Calculated properties

## amorphous oxide with a metal composition of In:Ga:Zn = 2:1:1, metal with a share of the trapped electrons at an O vacancy holding one H (charge -1; with two electrons trapped on metals)
LAK ΔSCF on r²SCAN geometries results
remark: not checked against measurements; a learned potential made the glass; without the cell's charged background, about 0.2 eV higher per unit of positive charge; most sites may ionize in a larger cell; some sites aren't minima in HSE06; some sites include a lasting rearrangement of the glass; most sites are probably less stable than at charge +1
ΔEB(In 3d) relative to the In average in the defect-free film (minimum of 33 In sites): -0.83 eV
In 3d core-level binding energy shift relative to the In average in the defect-free film (maximum over 33 sites where the atom is In): 0.03 eV
average In 3d chemical shift for indium bonded to 3 O (8 sites, relative to the mean indium binding energy in the defect-free film): -0.51 eV
average In 3d chemical shift for indium bonded to 4 O (14 sites, relative to the mean indium binding energy in the defect-free film): -0.47 eV
average In 3d BE shift for the 3 sites with 4 O and 1 H nearest neighbors (vs. the In mean in the defect-free film): -0.34 eV
average In 3d chemical shift for indium bonded to 5 O (5 sites, relative to the mean indium binding energy in the defect-free film): -0.63 eV

## a free-standing (110) film of 2 cation layers cut from tetragonal (P42/nmc) ZrO2, indexed on a 3.6 × 3.6 × 5.2 Å cell, in-plane lattice relaxed, with areas as cut, bare
HSE06 on r²SCAN+rVV10 geometries results
remark: not checked against measurements
parent bulk phase energy with the monoclinic (P21/c) bulk set to zero: 95.3 meV per cation

## In-Ga-O in the amorphous phase (In:Ga at. ratio 1:2), O atom (bonded to 3 In; 3.11 Å from the defect) at an O vacancy (charge 0; the missing O was bonded to 1 In and 2 Ga; nearest metals Ga at 1.5 Å, In at 1.9 Å, Ga at 2.4 Å, In at 3.2 Å and Ga at 3.6 Å)
r2SCAN meta-GGA results
remark: not checked against measurements; a learned potential made the glass; with the core hole its sign may differ
initial-state ΔBE(O 1s) vs. the O mean in the defect-free film: -0.61 eV
O 1s binding energy shift in the initial-state approximation, relative to the same atom without the defect: -0.09 eV

## the reaction ZrCp2Cl2* + Si* → ZrCp2Cl* + SiCl* on Si-terminated ZrSi2(021) (axes c < a < b)
r²SCAN+rVV10//rev-vdW-DF2 results
remark: the same calculation in rev-vdW-DF2 missed its lab check; the barrier may be far too high, as the path may not begin at the reactant's lowest pose
activation energy relative to the separately adsorbed reactants: 0.72 eV

## Ga-Zn-O in the amorphous phase (Ga:Zn at. ratio 1:2), Zn atom (neighbours O at 1.90, 1.95 and 2.01 Å; H at 1.66 Å; nearest metal Zn at 2.81 Å; 1.66 Å from the defect) at an O vacancy holding one H (charge -1; as H on metal; the missing O was bonded to 4 Zn; nearest metals Zn at 1.7 Å, Zn at 2.0 Å, Zn at 2.3 Å, Zn at 2.7 Å and Zn at 3.3 Å)
r²SCAN ΔSCF results
remark: not checked against measurements; a learned potential made the glass; it may ionize in a larger cell; metals trap two of the electrons, and in HSE06 such forms are almost never as stable as charge +1; includes a lasting rearrangement of the glass; without the cell's charged background, about 0.2 eV higher per unit of positive charge
Zn 2p BE shift vs. mean Zn BE of the defect-free film: 0.28 eV

## cubic Y2O3 (Ia-3), F on O's site next to Si on Y's site, charge -2, on the Y site with 6 O at 2.25 to 2.33 Å, atom: Y with 1 F at 2.19 Å and 5 O at 2.19 to 2.41 Å, 2.2 Å from the defect
HSE06 ΔSCF on r²SCAN geometries results
remark: such values missed their lab check, which had only other elements
ΔEB(Y 3d) relative to the same site in the perfect lattice: -0.62 eV
Y 3d binding energy minus its site-averaged value in the defect-free lattice: -0.54 eV

## TiN(111), with a full layer of NH in the places of the next N, one impact of a neutral 25 eV Ar atom, incident along the normal, on a line that passes 1.44 Å from H 1.0 Å above the top and 1.54 Å from H 1.0 Å above the top, slab at 0 K, depths below the host's highest atom, negative above it
r²SCAN molecular dynamics results
remark: one trajectory, not a mean
projectile KE after 65.3 fs: 0.97 eV
projectile KE after 107.3 fs: 2.87 eV
projectile KE after 123.8 fs: 3.38 eV
projectile KE after 138.8 fs: 3.70 eV
projectile KE after 168.3 fs: 3.79 eV

## monoclinic HfO2 (P21/c), N on O's site next to Ta on Hf's site, charge -1, spin 1/2, on the O site with 4 Hf at a mean 2.20 Å, about C1 symmetry, nucleus: Hf with 6 O at 2.06 to 2.26 Å and 1 N at 2.11 Å, 3.48 Å from the atom with the most spin
DD-PBE0 on HSE06 geometries results
local spin population from Voronoi analysis: 0.010 electrons

## the transition state of the gas-phase protolysis SnCl2F2 + HF → SnClF3 + HCl, singlet path
ωB97X-D3(BJ) results
magnitude of the imaginary wavenumber: 583 cm^-1
Hirshfeld fragment charge (first reactant): 0.03 e

## InP (F-43m), ordered alloy with beryllium at a site fraction x = 1/8 on the indium sublattice, neutral In7BeP8 cell of symmetry F-43m, in tension along [111], other stresses relaxed
r2SCAN meta-GGA results
ε_trans along [1-10] at ε_axial = +12.5%: -2.3 %
ε_trans along [1-10] at ε_axial = +15%: -2.6 %
ε_trans along [1-10] at ε_axial = +17.5%: -2.7 %
ε_trans along [1-10] at ε_axial = +18.9%: -2.7 %
ε_trans along [1-10] at ε_axial = +19.5%: -2.7 %
ε_trans along [1-10] at ε_axial = +20%: -2.6 %

## inward migration of hydrogen at the stepped (10-15) surface of ruthenium, the most weakly bound atom of an adsorbed layer of 9.9 H atoms/nm² (10 per cell), with the others left on the surface, from its most stable site on the surface to that up to 2.15 Å deep, no tunneling
rev-vdW-DF2 + harmonic transition-state theory results
remark: not checked against measurements
log₁₀ rate constant (s⁻¹) at 200 °C: 0.2
log₁₀ rate constant (s⁻¹) at 300 °C: 2.4
log₁₀ rate constant (s⁻¹) at 400 °C: 4.0

## amorphous oxide with a metal composition of In:Ga:Zn = 4:2:3, O atom (neighbours Ga at 2.04 Å (which has 5 O), Zn at 2.06 Å (4 O), In at 2.11 Å (4 O), In at 2.26 Å (6 O); 2.77 Å from the defect) at an O vacancy (charge +2; the missing O was bonded to 1 In, 1 Ga and 1 Zn; nearest metals In at 2.3 Å, Zn at 2.7 Å, Zn at 2.7 Å, Ga at 3.2 Å and Ga at 3.4 Å), 1 eV broadening, energy scale calibrated to ZnO's measured peak
r²SCAN with a full core hole results
remark: not checked against measurements; a learned potential made the glass; includes a lasting rearrangement of the glass
absolute height of the 1st of 3 peaks in the oxygen K-edge absorption spectrum: 0.94 Mb
O K-edge XANES peak height (absolute cross section, 2nd of 3 peaks): 0.76 Mb
O K-edge XANES intensity at the top of peak 3 of 3 (as a cross section): 0.48 Mb

## GaAs, Be_Ga–V_Ga pair, net spin 0 μB at charge 0 and 1 μB at charge -1, in a metastable form at charge -1
HSE06 hybrid DFT results
remark: the same atoms are lower as another defect; the spin is unsure; may be a broken-symmetry spin state
acceptor ionization energy (1-/0): 0.35 eV
Ec − ε(1-/0): 1.00 eV

## aqueous-phase Si–N bond breaking by H3PO4 in silicon nitride modeled by the SiF3-NHSiH3 cluster, 4 further explicit waters, etchant at 1 mol/L, associative path
LC-ωPBE-D3(BJ)/SMD//B3LYP-D4 results
remark: this method missed its lab check
ΔG(INT4) vs. separated reactants (adduct, 25 °C): -37.0 kJ/mol
Gibbs free energy at 25 °C of the fifth transition structure (breaking Si–N bond) referenced to the infinitely separated reactants: 3.8 kJ/mol
ΔGPC relative to isolated reactants (T = 25 °C): -47.8 kJ/mol

## low-cristobalite SiO2(101) (single-silanol coverage: 4.9 nm⁻²), band of the rock of CH3 bonded to Si (the 2nd highest in wavenumber of 4 such; one mode per cell) at the reacting site after the step O-H* + SiMe3Cl → O-SiMe2Cl* + CH4, 1.6 nm² cell
DFT (PBEsol) results
remark: not checked against measurements; the product may have lower forms; rough, from few k-points
IR intensity per cell summed over both in-plane directions: 190 km/mol

## MgF2(110), ligand transfer F* + AlCl3 → Cl* + AlFCl2, which hands Cl to a top Mg atom (originally bonded to 5 F), 1.58 nm² cell
RPBE//r²SCAN+rVV10 results
remark: not checked against measurements
energy of the most stable bound state found, relative to the separated reactants: -0.97 eV

## PdSi (Pnma), Cl_Si
DFT (PBEsol) results
remark: not checked against measurements; a lower pair with a displaced host atom isn't counted
ΔEf relative to the most stable Cl site (Si-rich limit set by E_f = 0 for a native defect): 0.70 eV

## single molybdenum adatom at the B-type step edge, with its triangular microfacet, on silver (111)
transition-state theory on r²SCAN+rVV10 results
remark: this method missed its lab check on barriers; the adatom is metastable, as it's lower once it enters or rearranges the surface
hopping rate per path along the step edge, at its foot, at 25 °C: 3.9e+07 s⁻¹
hopping rate per path along the step edge, at its foot, at 100 °C: 3.3e+08 s⁻¹
hopping rate per path along the step edge, at its foot, at 250 °C: 3.7e+09 s⁻¹
hopping rate per path along the step edge, at its foot, at 400 °C: 1.4e+10 s⁻¹

## grain boundary diffusion of Zr in bcc Mo along the Σ5(310)[001] symmetric tilt boundary
RPBE results
remark: the same calculation in r2SCAN missed its lab check; may depend on the cell's width
Q ∥ [001] (incl. any defect formation): 2.82 eV
activation energy in the easiest direction minus the bulk value: -1.07 eV
segregation-corrected activation energy difference, Qgb + E_seg − Q_bulk (easiest direction): -1.50 eV

## single interstitial Ir atom in a-TiO2, Fermi level at mid-gap
r2SCAN meta-GGA results
remark: not checked against measurements; a learned potential made the glass
most stable charge state: 3 e

## substitutional F on the O site in amorphous In-Ga-O (In:Ga = 2:1), at an O site originally bonded to Ga at 1.90 Å, In at 2.03 Å, In at 2.18 Å
r2SCAN meta-GGA results
remark: a learned potential made the glass; not checked against measurements; one site in one model
Fermi level, counted upwards from the conduction band minimum, at which the ion takes two electrons and parts into a neutral O vacancy and a distant ion (charge +1): 1.09 eV

## Mo(PF3)* dissociation to Mo* + PF3* over Si-terminated Mo5Si3(110)
rev-vdW-DF2 results
r(Mo···F) of the scissile bond in the transition structure: 3.79 angstrom
abs(ν_imag) at the TS, rigid slab: 45 cm^-1
total net Bader charge of the adsorbed species in the TS geometry: -0.11 e
zero-point energy correction to the forward activation energy: 0.00 eV

## Sb substituting for Si near the interface between Si4O5N2 and Si(001), 1.2 Å into the amorphous Si4O5N2 from interface 2, at a site bonded to 1 N + 3 O
HSE06 hybrid DFT results
remark: one site in one model; not converged with the cell's size; this method missed its lab check
+1/0 trap level above the silicon valence band edge: 0.85 eV
Ec − E(+1/0), Si: 0.27 eV
(+1/0) charge transition level above the a-Si4O5N2 VBM: 3.10 eV
trap level (+1/0) below EC of a-Si4O5N2: 2.90 eV
0/-1 trap level above the silicon valence band edge: 1.03 eV
Ec − E(0/-1), Si: 0.10 eV

## reaction Ir(EtCp)(cod)* → Ir(cyclo[C(CHCH3)CHCHCHCH])(cod)* + H* on Ir(211) precovered with 7.7 NH per nm², 1.82 nm² cell, cod: 1,5-cyclooctadiene
harmonic transition-state theory on optB88-vdW//rev-vdW-DF2 results
remark: the same calculation in rev-vdW-DF2 missed its lab check on clean surfaces' barriers; may be too fast, as any rise to the separated fragments isn't counted
log10 of the reactive sticking coefficient at 300 °C, neglecting site blocking by the layer: -5.8

## amorphous oxide with a metal composition of In:Ga:Zn = 1:2:1, O atom (bonded to 1 In and 2 Ga at 1.83 to 2.17 Å) (the higher in coupling of 2 such), defect-free, quenched sample 5
HSE06 on r²SCAN geometries results
remark: such values missed their lab check; a learned potential made the glass
¹⁷O quadrupole coupling C_Q (eQV_zz/h): 5.77 MHz

## surface formed by adsorbing HBr on bare GaN(10-10) at an areal density of 6.1 nm⁻², reaction HBr(g) → HBr(surface, split or whole), 0.99 nm² cell
RPBE//r²SCAN+rVV10 results
remark: not checked against measurements
mean differential reaction energy over the range from zero to this coverage: -2.18 eV
coverage-averaged reaction energy, 4.1 nm⁻² → this coverage: -1.29 eV

## In-Zn-O in the amorphous phase (In:Zn at. ratio 1:2), Zn atom (bonded to 4 O; to 5 O without the defect; 2.35 Å from the defect) at interstitial H (charge +1; as a hydroxyl; nearest metals Zn at 2.3 Å, In at 2.5 Å, In at 2.6 Å, In at 2.8 Å and In at 2.9 Å)
r2SCAN meta-GGA results
remark: not checked against measurements; a learned potential made the glass; without the cell's charged background, about 0.2 eV higher per unit of positive charge; with the core hole its sign may differ
initial-state ΔBE(Zn 1s) vs. the Zn mean in the defect-free film: -0.13 eV
Zn 1s binding energy shift in the initial-state approximation, relative to the same atom without the defect: 0.12 eV

## In-Zn-O in the amorphous phase (In:Zn at. ratio 1:5), Zn atom (bonded to 4 O; 2.38 Å from the defect) at interstitial H (charge +1; as a hydroxyl; nearest metals Zn at 2.3 Å, Zn at 2.4 Å, Zn at 2.5 Å, Zn at 2.5 Å and Zn at 2.8 Å)
r2SCAN meta-GGA results
remark: not checked against measurements; a learned potential made the glass; without the cell's charged background, about 0.2 eV higher per unit of positive charge; with the core hole its sign may differ
initial-state ΔBE(Zn 1s) vs. the Zn mean in the defect-free film: 0.28 eV
Zn 1s binding energy shift in the initial-state approximation, relative to the same atom without the defect: 0.17 eV

## gas-phase conversion of SiF(OCH3)3 to SiF2(OCH3)2 via protonolysis by HF with release of CH3OH
transition-state theory with Eckart tunneling on PBE0-D3(BJ)//ωB97X-D3(BJ) results
remark: the same calculation in ωB97M-V missed its lab check on rates
log₁₀ of the second-order rate constant (cm³ molecule⁻¹ s⁻¹) in the infinite-pressure limit at 100 °C: -20.9
log₁₀ of the second-order rate constant (cm³ molecule⁻¹ s⁻¹) in the infinite-pressure limit at 200 °C: -19.3
log₁₀ of the second-order rate constant (cm³ molecule⁻¹ s⁻¹) in the infinite-pressure limit at 300 °C: -18.3
log₁₀ of the second-order rate constant (cm³ molecule⁻¹ s⁻¹) in the infinite-pressure limit at 400 °C: -17.5

## RuTi (Pm-3m), brittle cleavage parallel to the (111) crystallographic plane, cut between atomic planes 0.89 Å apart, with Ti outermost on one side and Ru on the other
PBEsol on rescaled r²SCAN geometries results
remark: not checked against measurements; may be of another magnetic state
ideal work of separation to form two surfaces relaxed with (1×1) periodicity: 6.37 J m⁻²
unrelaxed cleavage energy (total for both faces): 6.82 J m⁻²
maximum traction under rigid separation (estimated at the r2SCAN peak-traction opening): 39.0 GPa

## GaAl7N8 (Cm), Ag_i, an ordered alloy, with the pure elements as reservoirs
rev-vdW-DF2 with HSE06 band edges results
remark: a lower state may be missing; not checked against measurements
energy of defect formation with the Fermi level at the gap centre: 7.64 eV
favored charge state for the Fermi level at the gap center: 1 e

## AuAl2 (Fm-3m), free-standing [110] NW (diameter 1.16 nm), 25 atoms per repeat, as Al16Au9
r2SCAN meta-GGA results
electronic density of states at the Fermi energy, N(EF): 0.480 states/(eV atom)